Simulation summary

[DFT (LDA)] Y/P co-substituted Pca2₁ Hf0.5Zr0.5O2 (Y on 6.25% of cation sites, P on 6.25% of cation sites), 0 GPa, Hf14Zr14Y2P2O64 quasirandom supercell, single configuration, single domain, 1-axis on the long axis, 3-axis on the polarization vector as defined from cubic fluorite (remark: not checked against measurements): piezoelectric stress constant e31 = -0.70 C/m², piezoelectric stress constant e32 = -1.33 C/m², piezoelectric stress constant e15 = 0.11 C/m², piezoelectric stress constant e24 = 0.85 C/m²
[DFT (r2SCAN)] wurtzite Al0.67Sc0.33N with 8.33% Ca and 8.33% Ti on the cation sublattice, fully relaxed, single Al24Sc16Ti4Ca4N48 SQS, single domain (remark: not checked against measurements): piezoelectric stress constant e31 = -0.63 C/m², piezoelectric stress constant e15 = -0.19 C/m², effective e31 of a clamped film = -2.76 C/m²
[DFT-PBEsol] wurtzite GaN with 25% Ca and 12.5% Nb on the cation sublattice, fully relaxed, single Ga30Ca12Nb6N48 SQS, single domain (remark: not checked against measurements): piezoelectric stress constant e31 = -0.66 C/m², piezoelectric stress constant e15 = -0.36 C/m², effective e31 of a clamped film = -0.90 C/m²